Q: What does r²SCAN give for rhombohedral Cu3TaTeSe3 (R3m)?
A: The mean longitudinal polar phonon is 28 meV.

Task: estimate the r²SCAN result for monoclinic CuInW2O8 (copper indium tungsten oxide) (C2/c).
Answer: mean longitudinal polar phonon 59 meV

Q: What does r²SCAN give for cubic TiFeRuSi (titanium iron ruthenium silicide) (F-43m)?
A: The mean longitudinal polar phonon is 50 meV.

Task: estimate the r²SCAN result for ZrRuTe (F-43m).
Answer: mean longitudinal polar phonon 33 meV

Q: What does r²SCAN give for orthorhombic Y2HfO5 (yttrium hafnium oxide) (Cmcm)?
A: The mean longitudinal polar phonon is 76 meV.

Q: What does r2SCAN+rVV10 and r2SCAN give for CaLaCuSe3 (Cmcm)?
A: The mean longitudinal polar phonon is 26 meV.

Q: What does r2SCAN+rVV10 and r2SCAN give for orthorhombic ordered Mg0.75Hg0.25Se (Pmn21)?
A: The mean longitudinal polar phonon is 26 meV.

Q: What does r²SCAN give for rhombohedral Mg2InNbO6 (magnesium indium niobium oxide) (R3)?
A: The mean longitudinal polar phonon is 79 meV.

Q: What does r²SCAN give for hexagonal SrNb4O11 (strontium niobium oxide) (P6322)?
A: The mean longitudinal polar phonon is 81 meV.

Q: What does r2SCAN+rVV10 and r2SCAN give for rhombohedral BiSiSe3 (R-3)?
A: The mean longitudinal polar phonon is 19 meV.

Task: estimate the r2SCAN+rVV10 and r2SCAN result for trigonal Sr3Te2S (P-3m1).
Answer: mean longitudinal polar phonon 25 meV

Q: What does r2SCAN+rVV10 and r2SCAN give for rhombohedral TlTmS2 (thallium thulium sulfide) (R-3m)?
A: The mean longitudinal polar phonon is 28 meV.

Task: estimate the r2SCAN+rVV10 and r2SCAN result for rhombohedral SrCaTeSe (R3m).
Answer: mean longitudinal polar phonon 26 meV

Q: What does r²SCAN give for trirutile MgTa2O6?
A: The mean longitudinal polar phonon is 88 meV.

Task: estimate the r2SCAN+rVV10 and r2SCAN result for monoclinic YBiSe3 (yttrium bismuth selenide) (P21/m).
Answer: mean longitudinal polar phonon 21 meV

Q: What does r²SCAN give for sulvanite-type Cu3TaSe4 (P-43m)?
A: The mean longitudinal polar phonon is 32 meV.

Q: What does r²SCAN give for rhombohedral ZnIn2SnO6 (zinc indium tin oxide) (R3)?
A: The mean longitudinal polar phonon is 64 meV.

Q: What does r²SCAN give for rhombohedral Ca2Pt3O8 (calcium platinum oxide) (R-3m)?
A: The mean longitudinal polar phonon is 62 meV.

Task: estimate the r²SCAN result for BaGaSnH (P3m1).
Answer: mean longitudinal polar phonon 35 meV

Task: estimate the r2SCAN+rVV10 and r2SCAN result for rhombohedral Zn2In2S5 (zinc indium sulfide) (R3m).
Answer: mean longitudinal polar phonon 34 meV

Task: estimate the r²SCAN result for monoclinic KNaV2O6 (potassium sodium vanadium oxide) (C2/c).
Answer: mean longitudinal polar phonon 53 meV

Q: What does r²SCAN give for monoclinic Bi2Ge2O7 (C2/m)?
A: The mean longitudinal polar phonon is 53 meV.

Task: estimate the r2SCAN+rVV10 and r2SCAN result for rhombohedral Ge2O3 (R-3).
Answer: mean longitudinal polar phonon 76 meV

Task: estimate the r²SCAN result for orthorhombic BiSc2TaO8 (bismuth scandium tantalum oxide) (Cmmm).
Answer: mean longitudinal polar phonon 71 meV

Q: What does r²SCAN give for rhombohedral CaMgIn4S8 (calcium magnesium indium sulfide) (R3m)?
A: The mean longitudinal polar phonon is 36 meV.

Task: estimate the r²SCAN result for tetragonal SrLaGaO4 (strontium lanthanum gallium oxide) (I4mm).
Answer: mean longitudinal polar phonon 60 meV

Task: estimate the r2SCAN+rVV10 and r2SCAN result for SrIn2P2 (P63/mmc).
Answer: mean longitudinal polar phonon 37 meV

Task: estimate the r²SCAN result for hexagonal YNb3S6 (yttrium niobium sulfide) (P63/mcm).
Answer: mean longitudinal polar phonon 26 meV

Task: estimate the r²SCAN result for trigonal CaBe2As2 (calcium beryllium arsenide) (P-3m1).
Answer: mean longitudinal polar phonon 41 meV

Task: estimate the r²SCAN result for tetragonal PtSnO4 (platinum tin oxide) (I41md).
Answer: mean longitudinal polar phonon 52 meV

Task: estimate the r²SCAN result for delta-Y2S3.
Answer: mean longitudinal polar phonon 39 meV

Q: What does r2SCAN+rVV10 and r2SCAN give for RhSeF (P3m1)?
A: The mean longitudinal polar phonon is 35 meV.